DFT results

Compound  Symmetry  Theory  Remark  Result
HfV2O6  Pbcn  r2SCAN+U  the magnetic order is undecided  highest magnetic moment on any atom 0.80 μ_B; magnetization 0.26 T; magnetic energy difference ΔE = E_other − E_FM (lowest-energy other order) 1 meV per magnetic atom
YNiO3  Pnma  r2SCAN meta-GGA  -  mass per unit volume 6.19 g/cm³; decomposition energy (negative if stable) -50 meV/atom; cohesive energy E_c 5.98 eV atom⁻¹; density of states at the Fermi level 0.11 per eV per atom